Computed values

We ran a mean-field microkinetic model on r²SCAN+rVV10//rev-vdW-DF2 (worse than guessing on published processes) on the Ru(acac)2(CO)<sub>2</sub>/H<sub>2</sub>O thermal ALD process for Ru on Ru(10-15) (doses: 10 Pa for 2 s then 100 Pa for 10 s, with 5 s purges, acac: acetylacetonate) (remark: this model missed its lab check; every site acts as a step edge in the model; the model has no sink for the precursor's carbon, so any that stays limits growth) and found that its lowest temperature of the ALD window (scanned from 50 to 400 °C) is 225 °C.
When MoF<sub>6</sub>-then-Si<sub>2</sub>H<sub>6</sub> thermal ALD of MoSi<sub>2</sub> on Mo/Si-terminated tetragonal MoSi<sub>2</sub> (110) (doses: 10 Pa for 2 s then 100 Pa for 10 s, with 5 s purges) is calculated with a mean-field microkinetic model on RPBE//rev-vdW-DF2 (worse than guessing on published processes) (remark: this model missed its lab check; some by-products' volatility is assumed; saturation is unsure, as dense layers rebuild the surface; a dose's limit may be the assumed depth at some temperatures), the lowest temperature of the ALD window (scanned from 50 to 400 °C) is 125 °C and the highest temperature of the ALD window (scanned from 50 to 400 °C) is 400 °C.
When thermal ALD of Ni on Ni(111) from Ni(CH2CHCH2)2, then O3 (doses: 10 Pa for 2 s then 100 Pa for 10 s, with 5 s purges) is calculated with a mean-field microkinetic model on rev-vdW-DF2 (worse than guessing on published processes) (remark: this model missed its lab check; the growth of metal is probably false, as such processes give oxides; may miss an oxide, with no Hubbard U; the model has no sink for the precursor's carbon, so any that stays limits growth; saturation is unsure, as dense layers rebuild the surface; rests on which adsorbates are assumed to crowd each other; the precursor may go on decomposing, so the real window may end far lower; the film may be impure; by-products leave only because the model's crowding weakens their binding), the lowest temperature of the ALD window (scanned from 50 to 400 °C) is 150 °C.
When ScSi deposited by thermal ALD on Sc/Si-terminated ScSi(010) (axes c < a < b), ScI<sub>3</sub> then SiHCl<sub>3</sub> then H<sub>2</sub> (doses: 10 Pa for 2 s then 100 Pa for 10 s then 100 Pa for 10 s, with 5 s purges) is calculated with a mean-field microkinetic model on rev-vdW-DF2 (worse than guessing on published processes) (remark: this model missed its lab check; the model has no silicide that is richer in Si; some by-products' volatility is assumed; rests on which adsorbates are assumed to crowd each other; by-products leave only because the model's crowding weakens their binding), the lowest temperature of the ALD window (scanned from 50 to 400 °C) is 400 °C and the highest temperature of the ALD window (scanned from 50 to 400 °C) is 400 °C.
We ran a mean-field microkinetic model on rev-vdW-DF2 (worse than guessing on published processes) on thermal ALD of W on W(110) from WCl6, then Si2H6 (doses: 10 Pa for 2 s then 100 Pa for 10 s, with 5 s purges) (remark: this model missed its lab check; some by-products' volatility is assumed; rests on which adsorbates are assumed to crowd each other; the precursor may go on decomposing, so the real window may end far lower; the film may be impure; by-products leave only because the model's crowding weakens their binding) and found that its lowest temperature of the ALD window (scanned from 50 to 400 °C) is 300 °C and its highest temperature of the ALD window (scanned from 50 to 400 °C) is 400 °C.
When ZrSi<sub>2</sub> thermal ALD on ZrSi<sub>2</sub>(021), Si-terminated (axes c < a < b), ZrF<sub>4</sub> dose followed by SiH<sub>4</sub> dose (doses: 10 Pa for 2 s then 100 Pa for 10 s, with 5 s purges) is calculated with a mean-field microkinetic model on optB88-vdW//rev-vdW-DF2 (worse than guessing on published processes) (remark: this model missed its lab check; some by-products' volatility is assumed), the lowest temperature of the ALD window (scanned from 50 to 400 °C) is 325 °C and the highest temperature of the ALD window (scanned from 50 to 400 °C) is 400 °C.
When thermal ALD of iridium on Ir(111) with Ir(CH<sub>2</sub>CHCH<sub>2</sub>)(CO)<sub>3</sub> as the precursor, followed by O<sub>2</sub> and then NH<sub>3</sub> (doses: 10 Pa for 2 s then 100 Pa for 10 s then 100 Pa for 10 s, with 5 s purges) is calculated with a mean-field microkinetic model on rev-vdW-DF2 (worse than guessing on published processes) (remark: this model missed its lab check; the model has no sink for the precursor's carbon, so any that stays limits growth; the precursor may go on decomposing, so the real window may end far lower; the film may be impure; by-products leave only because the model's crowding weakens their binding; near this end, growth that counts as self-limited may still rise with the dose), the lowest temperature of the ALD window (scanned from 50 to 400 °C) is 200 °C.
We ran a mean-field microkinetic model on rev-vdW-DF2 (worse than guessing on published processes) on thermal ALD of TiN on N/Ti-terminated TiN(100) from Ti(CH3)2Cp2, then (CH3)2NNH2 (doses: 10 Pa for 2 s then 100 Pa for 10 s, with 5 s purges) (remark: this model missed its lab check; the model lacks some of a nitride's states, so a lack of growth may be false; the model has no sink for the precursor's carbon, so any that stays limits growth; the precursor may go on decomposing, so the real window may end far lower; the film may be impure) and found that its lowest temperature of the ALD window (scanned from 50 to 400 °C) is 250 °C.